| Compound | Space group | Case | Functional | E_vac − EF [eV] |
|---|---|---|---|---|
| Mo2V5 | C2/m | (001) surface plane, Mo termination above V | r2SCAN | 3.5 |
| IrCuO4 | Cmmm | (100) surface plane, O termination above CuIrO2 | r2SCAN | 6.8 |
| Pd2CaSi2 | I4/mmm | (001) surface plane, Si termination above 2 Pd | r2SCAN | 4.6 |
| CsCl-type LuCd | Pm-3m | (110) surface, ending in LuCd over LuCd | r2SCAN | 3.9 |
| Nb3MgBi6O18 | P1 | (001) surface plane, 2 O termination above 2 Bi | r2SCAN | 5.3 |
| Th3Si2 | P4/mbm | (110) surface plane, a half layer of Th termination above Th | r2SCAN | 3.0 |
| Co3Al2Si | P4/mmm | (001) surface, ending in Al over Co | r2SCAN | 3.6 |
| AlCo4Mn3 | I4/mmm | (101) surface plane, a half layer of Co termination above Mn, Co and Mn | r2SCAN | 4.1 |
| PdLi3 | Fm-3m | (111) surface plane, Li termination above Pd | r2SCAN | 2.8 |
| BiAg2SrF8 | P-1 | (12-2) surface plane, BiAg2SrF8 termination above BiAg2SrF8 | r2SCAN | 5.9 |
| Pt2BaP | I4_1/amd | (116) surface plane, BaPtP termination above Pt | r2SCAN+rVV10 | 3.1 |
| T-Al18Mn2Mg3 | - | (110) surface plane, Mg2MnAl4 termination above 5 Al | r2SCAN | 4.1 |
| ZnHg2Se3 | Cc | (001) surface plane, Se termination above Hg2Zn | r2SCAN+rVV10 | 5.6 |
| SnSc3B | Pm-3m | (111) surface plane, a half layer of B termination above Sc3Sn | r2SCAN | 4.2 |
| SnZn2GeN4 | I-4 | (101) surface plane, a half layer of Zn termination above N and Sn | r2SCAN | 5.0 |
| Pd6ZrMg5 | Immm | (011) surface plane, Mg termination above Pd, Mg, Pd, Mg, Pd and Zr | r2SCAN | 3.3 |
| Co2B | Fddd | (111) surface, ending in Co over 2 Co | r2SCAN | 4.3 |
| Y5Al4 | C2/m | (100) surface, ending in Y over Al | r2SCAN | 2.7 |
| Co2CaSi2 | I4/mmm | (001) surface plane, a half layer of Ca termination above Si | r2SCAN | 1.9 |
| BePd2 | I4/mmm | (101) surface plane, Pd termination above Be | r2SCAN | 4.4 |
| Ga2Rh2ScLa | P-3m1 | (10-10) surface plane, a half layer of LaSc termination above RhGa | r2SCAN | 2.9 |
| Al3RuZr2 | P6_3/mmc | (10-10) surface plane, Zr2Al termination above 2 Al | r2SCAN | 3.7 |
| CoNb4P | P4/mcc | (001) surface plane, a half layer of CoP termination above 4 Nb | r2SCAN | 4.2 |
| Zr3MgN | Pm-3m | (111) surface plane, a half layer of N termination above MgZr3 | r2SCAN | 4.2 |
| ordered CoGa0.75Al0.25 | P4/mmm | (110) surface plane, Co4Ga3Al termination above Co4Ga3Al | r2SCAN | 4.9 |
| CoMg4La | Pmma | (101) surface plane, La termination above Mg | r2SCAN | 3.1 |
| Pt2Mg2Ba | I4/mmm | (101) surface plane, a half layer of Ba termination above Mg | r2SCAN | 2.2 |
| Al4NiFe3 | P4/mmm | (100) surface plane, 4 Al termination above Fe3Ni | r2SCAN | 4.0 |
| D022 titanium trialuminide | - | (001) surface plane, TiAl termination above 2 Al | r2SCAN | 4.3 |
| Pd4LaSb | Cmmm | (010) surface plane, Pd termination above 2 Pd | r2SCAN | 5.0 |
| manganese monogermanide | P2_13 | (111) surface plane, Ge termination above 3 Mn | r2SCAN | 4.5 |
| Co2CaGeSi | I4mm | (101) surface plane, Co termination above Ge | r2SCAN | 4.9 |